Computed values

r2SCAN+rVV10 run on Ru(0001) (clean surface), tricarbonyl(2,3-dimethylbutadiene)ruthenium adsorbed on a full inhibitor layer of acetylacetone (enol) (bound by Hacac → C5H7O2* + ½ H2; 2.5 per nm²), in-plane cell area 1.57 nm² (remark: it binds more strongly between the inhibitors) finished: shortest distance from the molecule's H to an inhibitor's H = 2.10 Å, height of the precursor's Ru above the undisturbed layer's top heavy atom = 0.5 Å, net Bader charge of the adsorbed molecule = -0.01 e